Calculated properties

When polar orthorhombic (Pca21) ZrO2 with Ce on 12.5% of the cation sites (clamped to the polar phase's (111) plane at -2% biaxial strain, in its own lowest orientation, one quasi-random Zr28Ce4O64 cell) is calculated with r2SCAN (remark: not checked against measurements), the energy difference from the polar Pca2_1 film, E − E<sub>film</sub>(Pca2_1) is -0.4 meV per formula unit.
When gaseous Sc(NEtMe)2(OH) (name: bis(ethylmethylamido)(hydroxo)scandium) is calculated with G0W0@ωB97X-D3(BJ)//ωB97X-D3(BJ) (remark: not checked against measurements), the binding energy of the occupied level numbered 1 from the HOMO, degenerate sets counted once is 7.8 eV, the binding energy of the occupied level numbered 2 from the HOMO, degenerate sets counted once is 8.0 eV, the binding energy of the occupied level numbered 3 from the HOMO, degenerate sets counted once is 10.2 eV, the binding energy of the occupied level numbered 4 from the HOMO, degenerate sets counted once is 10.6 eV, the binding energy of the occupied level numbered 5 from the HOMO, degenerate sets counted once is 11.1 eV and the binding energy of the occupied level numbered 6 from the HOMO, degenerate sets counted once is 12.2 eV.
We ran PBEsol on HSE06 geometries on Mg on Si's site next to Sc on Si's site in 4H-SiC (P63mc) (4H polytype, charge -1, spin 1, on the hexagonal site of Si and the quasi-cubic site of Si, about C1 symmetry, nucleus: C with 3 Si at 1.82 to 1.84 Å and 1 Mg at 2.06 Å, 3.24 Å from the atom with the most spin) (remark: the ground state is unsure) and found that its isotropic ¹³C hyperfine coupling constant is 6.53 MHz, its ¹³C anisotropic hyperfine parameter b (A∥ = a + 2b) is 7.76 MHz and its spin-up minus spin-down electron count in the atom's Voronoi cell is 0.165 electrons.
When the reaction Si-CH3 + CH3OH → Si-OCH3 + CH4 of one molecule with one Si-CH3 bond in porous methylated silica glass (SiCOH) containing two CH3 groups per three Si (modeled by Si<sub>27</sub>C<sub>18</sub>O<sub>45</sub>H<sub>54</sub>) (1.84 Å bond selected for a low-energy activated complex, first shell of 3 O and 1 C for the attacked Si, 3 H and 1 Si for the leaving C, Si–C–neighbor angles 111°, 111°, 112°) is calculated with transition-state theory on r²SCAN+rVV10 (remark: not checked against measurements; the glass is a bond-switching model; no tunnelling or back reaction), the log₁₀(k<sub>0</sub>/s⁻¹) at 25 °C, with the zero-point term absorbed into the prefactor k<sub>0</sub> is 13.2, the log10 of the first-order rate constant in s⁻¹ at 400 °C for a molecule adjacent to the bond is -3.2, the base-10 logarithm of the per-bond reaction rate in s⁻¹ under equilibrium with the gas phase (p = 1 bar, T = 400 °C) is -6.2, the log₁₀(k<sub>0</sub>/s⁻¹) at 400 °C, with the zero-point term absorbed into the prefactor k<sub>0</sub> is 12.1, the log10 of the first-order rate constant in s⁻¹ at 900 °C for a molecule adjacent to the bond is 3.0 and the base-10 logarithm of the per-bond reaction rate in s⁻¹ under equilibrium with the gas phase (p = 1 bar, T = 900 °C) is -1.4.